First-principles data

DFT (r2SCAN) predicts that Ga-core undissociated 60° dislocation with Ge on the As site, in AsGa (space group #216) (Burgers vector 1/2⟨110⟩, line along ⟨110⟩, glide plane (111), core structure: glide set, with a 5/7 ring and a single period, one defect per 16.0 Å of line) has a distance from Ge to its nearest atom (at the core, charge -1) of 2.43 Å, a Löwdin charge of Ge (at the core, charge -1) of -0.13 e, a distance of its best site from the core's centre (charge -1) of 3.4 Å and an excess Voronoi volume of its best site in the clean core (charge -1) of 15.2 %.